When neutral Pd_i in Sr2PdGa3 [P-6m2, hexagonal] (24-atom cell, from the pure elements) is calculated with PBEsol, the E_form is 0.26 eV.

We ran r2SCAN+rVV10 on Bi_Pb in PbClBr [Pnma, orthorhombic] (1 in 8) (remark: doubtful: it relaxed to a cell whose proportions differ from the given one's by over 8%) and found that its cell spin magnetic moment is 1 Bohr magnetons and its largest atomic spin magnetic moment is 0.404 Bohr magnetons.

When Nb substituting for Rh in WRh3 [P63/mmc] (1 in 18) is calculated with MS-B86bl (remark: doubtful: it includes the strain energy of another functional's geometry), the energy of substitution is 0.47 eV.

We ran LDA on the (110) face of ScNi2Sb [Fm-3m, cubic] (8.7 Å film) and found that its surface energy σ is 1.36 J m⁻².